Simulation summary

orthorhombic CeLaTe6 [Amm2], freestanding sheet, 1 monolayer | PBE+D3(BJ) (remark: doubtful) | cleavage energy: 0.53 J/m²
rhombohedral In2CS [R3m] | r2SCAN | volume: 21.0 Å³ per atom
hexagonal diamond tin(0001) surface [P63/mmc], 3.8 Å film with H-terminated surfaces | PBEsol | distance between the film's outermost nuclei other than H: 0.841 Å | shortest distance between two atoms other than H: 2.788 Å
SnSSe, sheet | r2SCAN (remark: doubtful) | electron affinity: 5.38 eV